{"formula": "a-SiO2 with a surface OH coverage of 4.1 per nm²", "case": "reaction O-[C4H12NSi]* + WCl5 → O-WCl4* + [C4H12NSi]Cl at a full inhibitor layer of bis(dimethylamino)dimethylsilane (bound by SiMe2(NMe2)2 + H* → SiC4H12N* + C2H7N; 2.1 per nm²), surface cell area 1.45 nm², p = 10 Pa", "xc": "transition-state theory on r2SCAN+rVV10", "remark": "not checked against measurements; one patch of a glass that a learned potential made; the slab has a lower form; with estimated vibrations", "log10(ν / s⁻¹) of the reaction out of the adsorbed state at 400 °C": 13.2, "decadic logarithm of the rate coefficient in s⁻¹ for reaction out of the adsorbed state at 400 °C": -9.5}
{"formula": "bare Ru(0001) surface", "case": "reaction Hf(NMe2)4 → Hf(NMe2)3* + NMe2* (Hf(NMe2)4 = tetrakis(dimethylamido)hafnium) at a full inhibitor layer of hexanethiol (bound by HexSH → C6H13S* + ½ H2; 5.7 per nm²), surface cell area 1.57 nm², p = 10 Pa", "xc": "transition-state theory on r2SCAN+rVV10", "remark": "not checked against measurements; from a constrained structure, not a true saddle; the inhibitors move aside, over an unknown barrier; with estimated vibrations", "log10(ν / s⁻¹) of the reaction out of the adsorbed state at 250 °C": 8.6, "decadic logarithm of the rate coefficient in s⁻¹ for reaction out of the adsorbed state at 250 °C": -69.0}
{"formula": "a-Si3N4 with an areal density of 4.3 per nm² for NH2 and 4.3 per nm² for NH", "case": "reaction N-H* + Mo(PhEt)2 → N-Mo(PhEt)(PhEt·H)* (Mo(PhEt)2 = bis(ethylbenzene)molybdenum), surface cell area 1.16 nm², p = 10 Pa", "xc": "transition-state theory on r2SCAN+rVV10", "remark": "this method missed its lab check on sticking probabilities; a lower path may exist; crowded by its periodic images; its edge-sharing tetrahedra may be unusually reactive; one patch of a glass that a learned potential made; the slab has a lower form; with estimated vibrations", "log10(ν / s⁻¹) of the reaction out of the adsorbed state at 250 °C": 11.1, "decadic logarithm of the rate coefficient in s⁻¹ for reaction out of the adsorbed state at 250 °C": -7.1}
{"formula": "clean (100) surface of TiN", "case": "reaction [C4H12NSi]* + Mo(NMe2)4 → NMe2* + [C4H12NSi]Mo(NMe2)3* (Mo(NMe2)4 = tetrakis(dimethylamido)molybdenum) at a full inhibitor layer of bis(dimethylamino)dimethylsilane (bound by SiMe2(NMe2)2 → SiC4H12N* + C2H6N*; 1.1 per nm²), surface cell area 1.78 nm², p = 10 Pa", "xc": "transition-state theory on r2SCAN+rVV10", "remark": "not checked against measurements; a higher saddle may lie on the way; from a constrained structure, not a true saddle; its electronic state is in doubt; with estimated vibrations", "log10(ν / s⁻¹) of the reaction out of the adsorbed state at 250 °C": 8.0, "decadic logarithm of the rate coefficient in s⁻¹ for reaction out of the adsorbed state at 250 °C": -31.1}
{"formula": "bare W(110) surface", "case": "reaction HfI4 → HfI3* + I* at a full inhibitor layer of acetylacetone (enol) (bound by Hacac → C5H7O2* + ½ H2; 2.7 per nm²), surface cell area 1.48 nm², p = 10 Pa", "xc": "transition-state theory on r2SCAN+rVV10", "remark": "not checked against measurements; from a constrained structure, not a true saddle; with estimated vibrations", "log10(ν / s⁻¹) of the reaction out of the adsorbed state at 250 °C": 12.1, "decadic logarithm of the rate coefficient in s⁻¹ for reaction out of the adsorbed state at 250 °C": -2.5}
{"formula": "amorphous Al2O3 with 7.2 OH per nm²", "case": "reaction O-[C3H9Si]* + MoOF4 → O-MoOF3* + [C3H9Si]F at a full inhibitor layer of (dimethylamino)trimethylsilane (bound by SiMe3(NMe2) + H* → SiC3H9* + C2H7N; 2.7 per nm²), 1.11 nm² cell, gas at 10 Pa", "xc": "transition-state theory on r2SCAN+rVV10", "remark": "not checked against measurements; an unconfirmed saddle; one patch of a glass that a learned potential made; the slab has a lower form; with estimated vibrations", "log10(ν / s⁻¹) of the reaction out of the adsorbed state at 400 °C": 11.9, "decadic logarithm of the rate coefficient in s⁻¹ for reaction out of the adsorbed state at 400 °C": 4.6}
{"formula": "a-HfO2 with a surface OH coverage of 6.7 per nm²", "case": "reaction Hf(NMe2)4 → HfC8H24N4(H)* (in which the surface's O-H bond parts, with what it took from the surface in brackets; Hf(NMe2)4 = tetrakis(dimethylamido)hafnium) at a full inhibitor layer of methoxytrimethylsilane (bound by SiMe3(OMe) + H* → SiC3H9* + CH4O; 2.5 per nm²), less one molecule per cell,, surface cell area 1.19 nm², p = 10 Pa", "xc": "transition-state theory on r2SCAN+rVV10", "remark": "not checked against measurements; from a constrained structure, not a true saddle; one patch of a glass that a learned potential made; with estimated vibrations", "log10(ν / s⁻¹) of the reaction out of the adsorbed state at 250 °C": 9.9, "decadic logarithm of the rate coefficient in s⁻¹ for reaction out of the adsorbed state at 250 °C": 7.1}
{"formula": "hydroxylated monoclinic ZrO2(-111) with 4.5 bridging OH nm⁻²", "case": "reaction O-H* + MoCl5 → O-MoCl4* + HCl at a full inhibitor layer of (dimethylamino)trimethylsilane (bound by SiMe3(NMe2) + H* → SiC3H9* + C2H7N; 3.0 per nm²), surface cell area 1.33 nm², p = 10 Pa", "xc": "transition-state theory on r2SCAN+rVV10", "remark": "not checked against measurements; from a constrained structure, not a true saddle; with estimated vibrations", "log10(ν / s⁻¹) of the reaction out of the adsorbed state at 400 °C": 12.4, "decadic logarithm of the rate coefficient in s⁻¹ for reaction out of the adsorbed state at 400 °C": -5.1}
{"formula": "bare Mo(110) surface", "case": "reaction BuSH → C4H9S* + H* (by C-H scission; BuSH = butanethiol), surface cell area 1.12 nm², p = 10 Pa", "xc": "transition-state theory on r2SCAN+rVV10", "remark": "this method missed its lab check on sticking probabilities; with estimated vibrations", "log10(ν / s⁻¹) of the reaction out of the adsorbed state at 250 °C": 12.3, "decadic logarithm of the rate coefficient in s⁻¹ for reaction out of the adsorbed state at 250 °C": 6.8}
{"formula": "bare Cu(111) surface", "case": "reaction Ru(tmm)(CO)3 → Ru(tmm)(CO)2* + CO* (Ru(tmm)(CO)3 = tricarbonyl(trimethylenemethane)ruthenium) at a full inhibitor layer of butylamine (bound by BuNH2 → C4H10N* + ½ H2; 6.1 per nm²), surface cell area 1.48 nm², p = 10 Pa", "xc": "transition-state theory on r2SCAN+rVV10", "remark": "not checked against measurements; a surface atom is drawn up, over an unknown barrier; from a constrained structure, not a true saddle; with estimated vibrations", "log10(ν / s⁻¹) of the reaction out of the adsorbed state at 250 °C": 13.0, "decadic logarithm of the rate coefficient in s⁻¹ for reaction out of the adsorbed state at 250 °C": -33.1}
{"formula": "Si(100)-(2×1), with one H on each dimer atom", "case": "reaction Si-H* + HfCp(NMe2)3 → Si-NMe2* + HfH(C5H5)(NMe2)2 (HfCp(NMe2)3 = (cyclopentadienyl)tris(dimethylamido)hafnium), 1.18 nm² cell, gas at 10 Pa", "xc": "transition-state theory on r2SCAN+rVV10", "remark": "this method missed its lab check on sticking probabilities; a lower path may exist; with estimated vibrations", "log10(ν / s⁻¹) of the reaction out of the adsorbed state at 250 °C": 12.8, "decadic logarithm of the rate coefficient in s⁻¹ for reaction out of the adsorbed state at 250 °C": 1.7}